In-Zn-O in the amorphous phase (In:Zn at. ratio 1:3), In atom (bonded to 5 O and 1 H; to 6 O without the defect; 1.85 Å from the defect) at an O vacancy holding two H (charge +2; as one H on metal and a hydroxyl; the missing O was bonded to 3 In and 1 Zn; nearest metals Zn at 2.1 Å, In at 2.1 Å, In at 2.2 Å, In at 2.7 Å and Zn at 2.8 Å) by r²SCAN (remark: such values missed their lab check, which had only other elements; a learned potential made the glass) => quadrupole coupling C_Q of ¹¹⁵In -232 MHz, field-gradient asymmetry η 0.28
gaseous cod, 10 Pa in 100 Pa of N2, cod: 1,5-cyclooctadiene by unimolecular rate theory on r2SCAN-D4//PBE0-D3(BJ) (remark: the same calculation in ωB97M-V missed its lab check on main-group rates; faster routes may be missing) => log10 of the total one-step unimolecular decomposition rate in s⁻¹ (100 °C) -22.5, log10 of the total one-step unimolecular decomposition rate in s⁻¹ (200 °C) -15.0, log10 of the total one-step unimolecular decomposition rate in s⁻¹ (300 °C) -10.1, log10 of the total one-step unimolecular decomposition rate in s⁻¹ (400 °C) -6.6, temperature at which the total one-step unimolecular decomposition rate reaches 0.01 s⁻¹ 585 °C
monoclinic hafnium dioxide, Hg at the Hf position, minimum-energy configuration at every charge state by HSE (remark: the supercell may bias an open shell's anisotropy; not checked against measurements) => change in formation energy at a hydrostatic volume change of -1.5% (charge -1, Fermi level at the valence band top) 163 meV, change in formation energy at -2% biaxial strain in the (001) plane (charge -1, Fermi level at the valence band top) 364 meV, change in formation energy at -1% strain under uniaxial stress along [100] (charge -1, Fermi level at the valence band top) 92 meV, change in formation energy at +1% strain under uniaxial stress along [100] (charge -1, Fermi level at the valence band top) -102 meV
theta-tantalum(III) nitride in P-6m2, Ag at the Ta position by GGA-PBEsol (remark: not checked against measurements) => lowest principal value of the elastic dipole (positive if it expands the crystal) -2.5 eV, middle principal value of the elastic dipole (positive if it expands the crystal) 8.1 eV, highest principal value of the elastic dipole (positive if it expands the crystal) 8.1 eV